- film of Cu (001) on TiN (001) (rock salt structure): r²SCAN+rVV10 ideal work of separation (W_sep) 1.83 J m⁻², work of adhesion Wad (at most 2γ_metal) 1.83 J m⁻², contact angle θ 95 deg, interfacial separation 2.34 angstrom
- RhSi/Si (001) Schottky junction, with interfacial H: r2SCAN interface energy per unit area 1.33 J m⁻²
- Tl/BAs (001) Schottky junction: r2SCAN interface energy per unit area 0.61 J m⁻²
- Ia-3 Lu2O3(110) on Cc Cu2SiS3(010): r²SCAN+rVV10 with HSE06 band edges ΔEv (Lu2O3 relative to Cu2SiS3) -3.02 eV, ΔEc (Lu2O3 relative to Cu2SiS3) 0.19 eV
- β-(AlxGa1−x)2O3 (x = 0.625)–β-AlxIn1−xGaO3 (x = 0.75) heterointerface, strained to β-Al1.25Ga0.75O3 (010): a dielectric-dependent hybrid+SOC (remark: this method failed a lab check: barrier for holes) ΔEv (β-Al1.25Ga0.75O3 relative to β-Al0.75In0.25GaO3) -0.162 eV
- Zr2Si on Si(110), with segregated Mg: r²SCAN with HSE06 band edges (remark: this method failed its lab check) n-type Schottky barrier 0.30 eV, p-type Schottky barrier 0.82 eV
- Ag(001) on N-ended Ta2N(0001) (ε-Fe2N structure): r²SCAN+rVV10 ideal work of separation (W_sep) 1.35 J m⁻², work of adhesion Wad (at most 2γ_metal) 1.35 J m⁻², contact angle θ 87 deg, interfacial separation 1.95 angstrom
- P6_3/mmc NiSb (10-10) on top of C2/c YNbO4 (010): r²SCAN+rVV10 (remark: this method failed a lab check: work of separation) separation work 0.34 J m⁻²
- P-31m Ta2N (0001) on top of Pa-3 SrN2O6 (111): r²SCAN+rVV10 minimum distance across the interface d_min 1.87 angstrom, interface dipole potential step ΔV -0.06 eV
- P-4m2 AlGaAs2(112) [zincblende (110)] on F-43m DyNiSb(110): r²SCAN+rVV10 with HSE06 band edges (remark: 4f levels left out) ΔEv (AlGaAs2 relative to DyNiSb) -0.50 eV, ΔEc (AlGaAs2 relative to DyNiSb) 0.82 eV
- Mg2Cu/4H-SiC (0001) Schottky junction: r2SCAN interface energy per unit area 1.31 J m⁻²
- P6_3/mmc La (0001)/Pa-3 ZnSe2 (100) interface: r²SCAN+rVV10 with HSE06 band edges (remark: this method failed a lab check: a barrier's change between two metals on one substrate) n-type Schottky barrier 0.44 eV, p-type Schottky barrier 1.21 eV
- YGa on AlGaAs2(110): r2SCAN interface energy per unit area -0.48 J m⁻²
- P-6m2 InSe (0001) on top of Pnma Ca3SiO (110): r²SCAN+rVV10 separation work 0.82 J m⁻², minimum distance across the interface d_min 2.33 angstrom, interface dipole potential step ΔV 1.94 eV
- P4/mmm MnPt (110) on top of I4/mcm Cr5B3 (001): r²SCAN+rVV10 separation work 5.60 J m⁻², minimum distance across the interface d_min 2.47 angstrom, work function of MnPt minus that of Cr5B3 0.24 eV
- ScPt3 on CdTe(110): r2SCAN interface energy per unit area 0.88 J m⁻²
- F-43m BeSe (100) on top of R-3c CaCO3 (10-14): r²SCAN+rVV10 separation work 1.03 J m⁻², minimum distance across the interface d_min 1.57 angstrom, interface dipole potential step ΔV 1.56 eV
- Pnma TiSi (001) on top of Pmn2_1 Cu2CdGeS4 (010): r²SCAN+rVV10 minimum distance across the interface d_min 2.28 angstrom, interface dipole potential step ΔV -1.12 eV
- film of Mo (110) on Nb-terminated NbB2 (0001) (aluminium diboride structure): r²SCAN+rVV10 (remark: this method failed its lab check) ideal work of separation (W_sep) 5.54 J m⁻², work of adhesion Wad (at most 2γ_metal) 5.54 J m⁻², contact angle θ 50 deg
- I-42d CdGeAs2 (110) on top of I-42d AgAlSe2 (110), coincidence cell 3: r²SCAN+rVV10 separation work 0.63 J m⁻², closest atomic contact across the interface 2.40 angstrom, interfacial dipole shift -0.16 eV
- P2_1/c La2SiO5 (10-1)/P-3m1 HfS2 (0001) heterostructure: r²SCAN+rVV10 with HSE06 band edges ΔEv (La2SiO5 relative to HfS2) -0.16 eV, ΔEc (La2SiO5 relative to HfS2) 4.24 eV
- PtGa2/CdSe (10-10) Schottky junction: r²SCAN with HSE06 band edges (remark: this method failed a lab check: a barrier's change between two contacts on one III–V crystal; this method failed a lab check: a barrier's change between two nitrides or other such compounds on Si or Ge) n-type Schottky barrier 0.09 eV, p-type Schottky barrier 1.32 eV
- film of Pt (001) on ZrO2 (111) (baddeleyite structure): r²SCAN+rVV10 interfacial separation 1.53 angstrom
- P-421m BaS3(101) on P-6m2 InSe(0001): r²SCAN+rVV10 with HSE06 band edges ΔEv (BaS3 relative to InSe) 0.47 eV, ΔEc (BaS3 relative to InSe) 1.82 eV
- crystalline NbVC2 in contact with amorphous Al2O3, with 7 O/nm² at the interface: r²SCAN with HSE06 band edges (remark: a learned potential made the glass; doubtful) p-type Schottky barrier 3.266 eV
- V3Ir on diamond(001): r²SCAN with HSE06 band edges (remark: this method failed its lab check) n-type Schottky barrier 3.83 eV, p-type Schottky barrier 1.47 eV
- Sc2Pt/InAlP2 (110) Schottky junction: r²SCAN with HSE06 band edges (remark: this method failed its lab check) n-type Schottky barrier 0.85 eV, p-type Schottky barrier 1.39 eV
- I4/mmm Pa (110)/Pmc2_1 AlInN2 (010) [wurtzite (10-10)] interface: r²SCAN+rVV10 with HSE06 band edges (remark: this method failed a lab check: a barrier's change between two metals on one substrate) n-type Schottky barrier 0.53 eV, p-type Schottky barrier 1.99 eV
- Im-3m Cr (100) on top of R-3m PdCoO2 (01-12): r²SCAN+rVV10 separation work 3.15 J m⁻², minimum distance across the interface d_min 2.02 angstrom, work function of Cr minus that of PdCoO2 -1.24 eV
- CaTa in contact with amorphous SiO2: r2SCAN (remark: a learned potential made the glass) WF_eff 2.961 eV, Φm,vac (separated metal slab) 2.657 eV, rigid work of separation 2.742 J m⁻²
- two-layer HgPSe3: r²SCAN+rVV10 (remark: this method failed a lab check: work of separation) interfacial work of separation 0.277 J m⁻²
- Pnma SrHfO3(010) on P-6m2 WC(10-10): r²SCAN+rVV10 (remark: this method missed its lab check) total (electronic + ionic) out-of-plane dielectric constant of the film 28.5